Q: What does ωB97M(2) with measured sublimation enthalpies and rev-vdW-DF2's formation energy of the solid give for the conversion of MoI₄(g) and 10/3 SiH₃N(CH₃)₂(g) into MoSi₂(s), 4/3 SiI₃N(CH₃)₂(g), 2 CH₃NCH₂(g) and 6 H₂(g) (remark: the same calculation in ωB97M-V missed its lab check)?
A: The heat of reaction at 298 K (ΔH) is -1.62 eV.

Task: estimate the ωB97M(2) with measured sublimation enthalpies and rev-vdW-DF2's formation energy of the solid result for the reaction of 5 Mo(CO)₆ with one Si₃H₈, both gaseous, to give solid Mo₅Si₃ plus 30 CO and 4 H₂ in the gas phase (remark: the same calculation in ωB97M-V missed its lab check).
Answer: heat of reaction at 298 K (ΔH) 11.26 eV